Computed values

DFT-r2SCAN predicts that HgMg4Se2Te3 [R3m] has a computed smallest valence-to-conduction band gap at the same k-point of 1.216 eV.
DFT-r2SCAN gives V2NaScO7 [#5] an average electron effective mass of 1.96 m_e.
TASK gives C4Cl4S3 [#2] (at a pressure of 3 GPa) a computed smallest valence-to-conduction band gap at the same k-point of 2.127 eV.
DFT-PBEsol predicts that GdNiGe [P63/mmc] has a calculated density of 8.846 g/cm3, a mean NN distance of 2.605 Å, a lattice parameter along the a axis of 4.166 Å, a lattice parameter c of 7.208 Å and an average of the 3 shortest interatomic distances from the Ni site of 2.405 Å.
DFT (LDA) gives NpH3 [P-3m1] a magnetization M of 0.00 Bohr magnetons per atom.
DFT-PBEsol predicts that Hf4C2AsS [#187] (uniaxial strain ε = +1% along [0001]) has an average DOS within approximately ±0.2 eV of the Fermi level of 0.320 states/eV per atom, an energy difference ΔE with respect to the unstrained lattice of 1.093 meV atom⁻¹ and an applied uniaxial stress (σ > 0 for tension) of 2.341 GPa.
optB88-vdW gives Ni2Pt2Fe3Mn3 [#99] a magnetization M of 1.81 Bohr magnetons per atom.
DFT-r2SCAN predicts that AuCa2O2I [#166] (biaxially strained by -0.75% in the (10-10) plane) has a strong-absorption onset (α = 10 μm⁻¹) of 3.541 eV, a reflectance at 589 nm of 14.95 %, a n(589 nm) of 2.261, an Im(ñ) at 589 nm of 0.000, a n(193 nm) of 2.294 and an Im(ñ) at 193 nm of 1.226.
MGGAC predicts that NiAlNa2O4 [#10] (at a pressure of 6 GPa) (remark: not the ground state) has a highest spin moment of any atom of 0.926 μB.
MACE-MPA-0 (machine-learned potential) predicts that Mn3V6TiZr2 [#71] (+1% [001] uniaxial strain, lateral dimensions fixed) has an energy difference ΔE with respect to the unstrained lattice of 1.136 meV atom⁻¹ and an applied uniaxial stress (σ > 0 for tension) of 2.511 GPa.
DFT (LDA) gives AsSe [Cmc21] (at 4.5 GPa) an average DOS within approximately ±0.4 eV of the Fermi level of 0.357 states/eV per atom.
DFT (LDA) predicts that Fe2SrBa3Se9 [#156] (at a pressure of 1.5 GPa) (remark: not the ground state) has an average DOS within approximately ±0.4 eV of the Fermi level of 0.760 states/eV per atom and a highest spin moment of any atom of 2.837 μB.